Calculated properties

Q: What does a mean-field microkinetic model on optB88-vdW//rev-vdW-DF2 (worse than guessing on published processes) give for thermal ALD of Ru on Ru(0001) from Ru(CO)5, then CH3CH(CH3)OH (doses: 10 Pa for 2 s then 100 Pa for 10 s, with 5 s purges) (remark: this model missed its lab check; the model has no sink for the precursor's carbon, so any that stays limits growth; unlimited, CVD-like growth from an endless supply of gas, with solid C favoured)?
A: The net Ru atom uptake per ALD cycle at 100 °C is 6.1 atoms/nm², the net Ru atom uptake per ALD cycle at 200 °C is 3600 atoms/nm², the net Ru atom uptake per ALD cycle at 300 °C is 140000 atoms/nm² and the net Ru atom uptake per ALD cycle at 400 °C is 130000 atoms/nm².